Simulation summary

We ran WC on the (110) surface of CrCo2Al in Fm-3m (6.0 Å film) (remark: doubtful: it includes the strain energy of another functional's geometry) and found that its surface energy σ is 2.65 J/m2. We ran PBEsol on CaCO(100) surface in I4mm (thickness t = 9.0 Å) and found that its surface energy σ is 0.57 J/m2. We ran PET-OMat-S (machine-learned potential) on Cu3Au-type Pt₃Mn(111) surface (thickness t = 9.1 Å) and found that its surface energy σ is 1.57 J/m2. We ran MACE-MPA-0 (machine-learned potential) on SrCaSn(010) surface in Pnma (thickness t = 5.1 Å) and found that its surface energy σ is 0.50 J/m2. When titanium mononitride(001) surface (thickness t = 6.3 Å) is calculated with r2SCAN (remark: doubtful: it includes the strain energy of another functional's geometry), the surface energy σ is 1.44 J/m2. When LaOs₂Si₂(100) surface in I4/mmm (thickness t = 4.2 Å) is calculated with WC (remark: doubtful: it includes the strain energy of another functional's geometry), the surface energy σ is 2.32 J/m2. We ran PBE on Ag₃Sb(100) surface in Pmmn (thickness t = 9.6 Å) (remark: doubtful: it includes the strain energy of another functional's geometry) and found that its surface energy σ is 0.42 J/m2. When TiGeO₄(001) surface in I4₁/a (thickness t = 7.7 Å) is calculated with SevenNet-0 (machine-learned potential) (remark: doubtful: the cells may differ in a second way, such as a distortion that only some of them made, so their differences needn't come from the stated change), the surface energy σ is 0.28 J/m2. When Ti₅C₂N₃(100) surface in C2/m (thickness t = 6.7 Å) is calculated with PBEsol, the surface energy σ is 2.16 J/m2. We ran PET-OMat-S (machine-learned potential) on InGaAlAs₃(11-20) surface in P3m1 (thickness t = 4.1 Å) and found that its surface energy σ is 0.43 J/m2. We ran PBE on zircon-type hafnium orthosilicate(110) surface (thickness t = 11.6 Å) (remark: doubtful: it includes the strain energy of another functional's geometry) and found that its surface energy σ is 1.17 J/m2. We ran PET-MAD-S 1.6 (machine-learned potential) on the (100) surface of NbAs2 in C2/m (12.3 Å film) and found that its surface energy σ is 1.49 J/m2. When titanium diarsenide(010) surface in Pnnm (thickness t = 16.4 Å) is calculated with PBEsol, the surface energy σ is 1.15 J/m2. We ran PET-MAD-S 1.6 (machine-learned potential) on TlBiCl₄(010) surface in Cmmm (thickness t = 20.2 Å) and found that its surface energy σ is 0.04 J/m2. We ran PET-OMat-S (machine-learned potential) on the (001) surface of Na2CuInP2 in P-4m2 (21.3 Å film) and found that its surface energy σ is 0.22 J/m2. We ran PBEsol on rock-salt indium(III) nitride(001) surface in Fm-3m (thickness t = 14.0 Å) and found that its surface energy σ is 0.93 J/m2. We ran PET-OMAD-S+D3(BJ) (machine-learned potential) on wurtzite indium(III) arsenide(10-10) surface (thickness t = 11.2 Å) and found that its surface energy σ is 0.71 J/m2. When InAs (F-43m) is measured, the surface energy is 0.43 J/m² (single crystal, (110) face, indentation). When the (010) surface of MgZnO2 in Cm (5.0 Å film) is calculated with LDA, the surface energy σ is 1.66 J/m2. When CsRbSiBrI₅(010) surface in Imm2 (thickness t = 7.9 Å) is calculated with PBEsol, the surface energy σ is 0.08 J/m2. When antifluorite dirhodium phosphide(111) surface (thickness t = 19.0 Å) is calculated with r2SCAN (remark: doubtful: it includes the strain energy of another functional's geometry), the surface energy σ is 1.59 J/m2. We ran PBEsol on SrCuNiAs₂(100) surface in I-4m2 (thickness t = 8.3 Å) and found that its surface energy σ is 0.96 J/m2. When ordered GaAs₀.₅Sb₀.₅(010) surface in Pmc2₁ (thickness t = 21.9 Å) is calculated with PET-OMat-S (machine-learned potential), the surface energy σ is 0.39 J/m2. We ran PBE on Te₅Se(100) surface in P2 (thickness t = 17.4 Å) and found that its surface energy σ is 0.39 J/m2. We ran MACE-MPA-0 (machine-learned potential) on Co₂Cu(10-10) surface in P-3m1 (thickness t = 10.7 Å) and found that its surface energy σ is 2.21 J/m2.